rev-vdW-DF2 predicts that the (0001) face of ruthenium with one molybdenum atom incorporated substitutionally in its first atomic layer (remark: this method missed its lab check on pure metals) has a Mo-for-Ru substitution energy vs. solid molybdenum and ruthenium of -0.31 eV and a ΔE_seg (this site minus the equivalent site at 4.2 Å depth) of -0.08 eV.